{"compound": "clean α-Al2O3(0001) slab", "system": "B atom (bonded to 3 C, and to O of the surface) of intact adsorbed BMe3, adsorbed at an areal density of 0.73/nm²", "method": "r²SCAN+rVV10", "minimum bond distance r_min(B–C) [Å]": 1.61, "longest B–C bond length [Å]": 1.72, "B(adsorbate)-O(surface) bond distance [Å]": 1.67, "height above the topmost non-hydrogen atom of the adsorbate-free surface [Å]": 1.7}